Simulation summary

LiC6 (P6/mmm) by rSCAN => DOS within ~0.2 eV of E$_{F}$ 0.159 states/eV per atom
hexagonal hafnium nitride (P6$_{3}$/mmc, #194), neutral hafnium vacancy (VHf), (0001) biaxial strain ε = +1%, 36-atom cell, Hf-rich limit by PET-MAD-S 1.6 (machine-learned potential) => E$_{f}$ 3.36 eV
trigonal magnesium germanium nitride(11$\bar{2}$0) slab (P3m1, #156), 4.9 Å thick film by PBE+D3(BJ) (remark: doubtful: it includes the strain energy of another functional's geometry) => surface energy 1.62 J/m2
cubic SnCu$_{4}$Mg (F$\bar{4}$3m, #216), lead at the tin position (PbSn), 1 of 4 replaced by PBE => DOS within ~0.4 eV of E$_{F}$ 0.201 states/eV per atom
monoclinic AlIn$_{4}$As$_{5}$ (Cm, #8), neutral indium vacancy (VIn) (site 2 of 4), 30-atom simulation cell by PBE+D3 (remark: doubtful: the moment doesn't fit the electron count, so bands are partly filled on this k-mesh) => calculated energy gap between occupied and unoccupied states 0.000 eV
cadmium selenide, (110) thin film, thickness ≈ 13 Å, S substituted for the outermost Se by HSE06@PBE => EA 4.53 eV
rhombohedral Nb$_{2}$LiNaO$_{6}$ (R3, #146) by PW91 => cell volume per atom 11.8 Å3/atom
MnNb, (010) thin film, slab thickness ca. 11 Å, Miller indices {110} in the underlying cubic lattice, Fe substitution at the outermost Mn positions by vdW-DF-cx => magnetization M 0.36 μB/atom